DFT results

RPBE against the same mixture gives orthorhombic TaReGe [Ima2, No. 46] (compare: mixture) a ΔE$_{RPBE}$ vs. competing-phase mixture of 129 meV/atom.
RPBE against the same mixture gives monoclinic CsRbAu$_{2}$ [C2/c, No. 15] (compare: mixture) a ΔE$_{RPBE}$ vs. competing-phase mixture of 49 meV/atom.
RPBE against the same mixture predicts that ReTcB4 [Pmmn] (compare: mixture) has a ΔE$_{RPBE}$ vs. competing-phase mixture of -3 meV/atom.
RPBE against the same mixture gives monoclinic Li$_{4}$SbS$_{2}$Br$_{3}$ [P2$_{1}$/m, No. 11] (compare: mixture) a ΔE$_{RPBE}$ vs. competing-phase mixture of 5 meV/atom.
RPBE against the same mixture gives hexagonal VWC$_{2}$ [P6$_{3}$/mmc, No. 194] (compare: mixture) a ΔE$_{RPBE}$ vs. competing-phase mixture of 40 meV/atom.
RPBE against the same mixture predicts that CdZrF6 [Fm-3m] (compare: mixture) has a ΔE$_{RPBE}$ vs. competing-phase mixture of -121 meV/atom.
RPBE against the same mixture gives tetragonal Ti$_{2}$RhIrBi$_{2}$ [P$\bar{4}$m2, No. 115] (compare: mixture) a ΔE$_{RPBE}$ vs. competing-phase mixture of 67 meV/atom.
RPBE against the same mixture predicts that tetragonal Ba$_{2}$Cu$_{3}$O$_{4}$Br$_{2}$ [I4/mmm, No. 139] (compare: mixture) has a ΔE$_{RPBE}$ vs. competing-phase mixture of -17 meV/atom.
RPBE against the same mixture gives K3Au4 [R-3m] (compare: mixture) a ΔE$_{RPBE}$ vs. competing-phase mixture of 26 meV/atom.
RPBE against the same mixture gives Rb2CoS3 [C2/m] (compare: mixture) a ΔE$_{RPBE}$ vs. competing-phase mixture of 6 meV/atom.
RPBE against the same mixture predicts that tetragonal LiBO$_{2}$ [I$\bar{4}$2d, No. 122] (compare: mixture) has a ΔE$_{RPBE}$ vs. competing-phase mixture of 41 meV/atom.
RPBE against the same mixture gives orthorhombic ThIrGe [Pnma, No. 62] (compare: mixture) a ΔE$_{RPBE}$ vs. competing-phase mixture of -14 meV/atom.
RPBE against the same mixture predicts that hexagonal TiWC$_{2}$ [P6$_{3}$/mmc, No. 194] (compare: mixture) has a ΔE$_{RPBE}$ vs. competing-phase mixture of -7 meV/atom.
RPBE against the same mixture gives Ag4InSm [F-43m] (compare: mixture) a ΔE$_{RPBE}$ vs. competing-phase mixture of 8 meV/atom.
RPBE against the same mixture predicts that Ba2LaAl2NbO9 [P-3m1] (compare: mixture) has a ΔE$_{RPBE}$ vs. competing-phase mixture of 81 meV/atom.
RPBE against the same mixture predicts that La2Rh3Ge5 [Ibam] (compare: mixture) has a ΔE$_{RPBE}$ vs. competing-phase mixture of -5 meV/atom.